Simulation summary

## ordered Sr$_{0.25}$Ca$_{0.75}$Se (Cmmm, orthorhombic)
r²SCAN+rVV10 results
average volume per atom: 26.9 Å³/atom

## CuB3O5 (P212121)
HSE results
average volume per atom: 10.6 Å³/atom